Computed values

MgRhSn (space group P-62m) | r²SCAN | main component Vzz of the EFG tensor at Mg: -0.75 ×10²¹ V/m² | EFG asymmetry parameter η at the Mg site: 0.31 | magnitude of the Mg quadrupole coupling constant: 3.60 MHz | position of the highest-frequency peak in the magnesium NQR spectrum: 1.06 MHz | main component Vzz of the EFG tensor at Sn: 13.1 ×10²¹ V/m² | EFG asymmetry parameter η at the Sn site: 0.40
C16H16ClNO2S (space group P-1) | r2SCAN+rVV10 | effective mass of holes at 4° to the c-axis: 11 m₀
MgCu3 (space group P63/mmc) | r²SCAN (remark: metallic, and in good metals electrons carry most of the heat) | bulk/shear modulus ratio: 2.85 | compressional wave velocity: 4.80 km/s | transverse acoustic velocity: 2.35 km/s | Debye-averaged speed of sound: 2.64 km/s | Debye temperature θD: 334 K | minimum lattice thermal conductivity: 0.96 W m-1 K-1
CuCrZrSe4 (space group Imma) | r²SCAN | energy above the hull (EAH): 9 meV/atom | atomization energy per atom: 4.33 eV per atom | calculated density: 5.66 g/cm^3
PtSi2 (space group Fm-3m) | r²SCAN | bulk modulus B0: 169 GPa
Ir4Ga3Al (space group P4/mmm) | r²SCAN | 5d orbital population per Ir atom (occupied states): 8.1 | band center ε_5d − EF of occupied Ir states: -3.95 eV | 4s orbital population per Ga atom (occupied states): 1.0 | band center ε_4s − EF of occupied Ga states: -8.97 eV | 4p orbital population per Ga atom (occupied states): 2.2 | band center ε_4p − EF of occupied Ga states: -5.84 eV
BaCa4Zn (space group P4/mmm) | r²SCAN | saturation magnetisation μ_0M_s: 0.004 T | spin polarization ratio at the Fermi level: -7 %
GaAl2B28 (space group P1) | r²SCAN | Bader partial charge averaged over Ga sites: 0.98 e | Bader partial charge averaged over Al sites: 2.41 e | Bader partial charge averaged over B sites: -0.21 e
Fr2AgBr5 (space group I4mm) | r2SCAN+rVV10 shifted to the HSE06 gap | calculated onset–gap separation (E_onset − E_gap): 0.18 eV | absorption threshold for vertical transitions at α = 10 μm⁻¹: 1.17 eV | α_direct at λ = 589 nm: 27 per μm | ideal solar cell efficiency for a 0.5 μm thick absorber with direct absorption only: 25.7 %
Pt2Au3Zn4 (space group C2/m) | r²SCAN | ε2 at 0.5 eV excluding the intraband (Drude) term: 56 | ε2 at 0.75 eV excluding the intraband (Drude) term: 33 | ε2 at 1 eV excluding the intraband (Drude) term: 29 | ε2 at 1.25 eV excluding the intraband (Drude) term: 23 | ε2 at 1.5 eV excluding the intraband (Drude) term: 15 | ε2 at 2 eV excluding the intraband (Drude) term: 11
CsCmTe2 (space group R-3m) | r2SCAN+rVV10 | closest curium–tellurium separation: 3.15 Å | minimum cesium–tellurium bond distance d_min: 3.79 Å
BaRuZn2Ga (space group P4/mmm) | r²SCAN | worst-axis ρ0λ: 26.9 ×10⁻¹⁶ Ω m²
Nb4AuC2Se (space group P-6m2) | r²SCAN | ΔEf: -0.62 eV per atom
Pb5S2I6 (space group C2/m) | r2SCAN shifted to the HSE06 gap with spin–orbit coupling | refractive index n (λ → ∞): 2.76 | clamped-ion dielectric permittivity ε(∞): 7.64 | index of refraction at 589 nm: 3.22 | zero-frequency electronic birefringence Δn(0): 0.152 | refractive-index anisotropy at 589 nm: 0.243 | absorption threshold for vertical transitions at α = 1 μm⁻¹: 2.26 eV
RbTlO2 (space group R-3m) | r²SCAN | main component Vzz of the EFG tensor at Rb: -11.5 ×10²¹ V/m² | EFG asymmetry parameter η at the Rb site: 0.00 | magnitude of the Rb quadrupole coupling constant: 37.1 MHz | position of the highest-frequency peak in the rubidium NQR spectrum: 18.5 MHz | main component Vzz of the EFG tensor at Tl: 12.5 ×10²¹ V/m² | EFG asymmetry parameter η at the Tl site: 0.00
Y5PtCu4 (space group P4/mmm) | r²SCAN | rigidity modulus: 37.5 GPa | Young's modulus: 97.4 GPa | Poisson ratio: 0.30 | calculated density: 7.11 g/cm^3 | bulk modulus −V(∂P/∂V): 81.5 GPa | universal elastic anisotropy index: 0.00